First-principles data

Q: What does DFT-PBEsol give for B2 TaRu (remark: doubtful: two programs disagree under PBEsol)?
A: The imaginary refractive index (193 nm) is 3.231.

Q: What does WC give for PbFCl-type BaFI?
A: The calculated direct band gap is 3.732 eV.

Q: What does DFT (r2SCAN) give for LaNbVSi2C (P4/mmm) (at a pressure of 10 GPa)?
A: The calculated band-gap energy is 0.00 eV.

Q: What does PBEsol+DMFT give for Ti5Si (R32) (at a pressure of 5 GPa)?
A: The max. long-lived d moment (PM state) is 0.165 Bohr magnetons, the maximum equal-time d-shell moment is 1.665 Bohr magnetons and the ratio of the quasiparticle effective mass to the band mass is 1.191.